{"formula": "Na2Li2InVO6", "sg": "Cm", "xc": "PET-OMAD-S+D3(BJ) (machine-learned potential)", "elastic Debye temperature [K]": 277.2}
{"formula": "GeSiN2S", "sg": "Cm", "xc": "MACE-MPA-0 (machine-learned potential)", "elastic Debye temperature [K]": 514.6}
{"formula": "In5Al3As2Sb6", "sg": "Pm", "xc": "PET-OMat-S (machine-learned potential)", "elastic Debye temperature [K]": 223.7}
{"formula": "LaPd3Pt2", "sg": "P6/mmm", "xc": "PET-OMat-S (machine-learned potential)", "elastic Debye temperature [K]": 248.1}